Calculated properties

Y4PN3 (Pm-3m)
functional: PBE
formation enthalpy: -1.43 eV/atom

NbTaCN (Cm), (010) facet, slab thickness = 9.0 Å
functional: r²SCAN
electron work function: 4.29 eV